When NPW2 (space group P-6m2) is calculated with r²SCAN, the calculated density is 14.06 g/cm3, the energy relative to the most stable decomposition products is 275 meV per atom, the energy of cohesion is 6.21 eV/atom and the N(EF) is 0.53 per eV per atom.